Simulation summary

[HSE06 (relaxed in HSE06)] interstitial O in amorphous In-Ga-Zn-O with an In:Ga:Zn atomic ratio of 1:1:2, at a site where it rests at charge 0 as a peroxide ion, with O bonded to Ga at 1.89 Å, Ga at 1.97 Å, and O bonded to Zn at 2.10 Å, In at 2.14 Å, Fermi level at the conduction band minimum, against ½O2 (remark: a learned potential made the glass; not checked against measurements, and a related check on crystals missed; one site in one model): formation energy (charge 0) = 1.05 eV, formation energy (charge -1) = 0.28 eV